[r2SCAN] Ca-La-Y compound Ca₂La₂Y (P3̄m1): quadrupole coupling size (La) = 8.02 MHz, highest NQR line (La) = 1.72 MHz, field gradient Vzz (Y) = 3.12 ×10²¹ V/m², field gradient's asymmetry (Y) = 0.00